Simulation summary

Within r²SCAN+rVV10, La6SeBr8 in R-3 is found to have a per-atom electron population of the occupied Br(4p) states of 5.2 and a mean energy of the filled bromine 4p states measured from the Fermi level of -5.50 eV.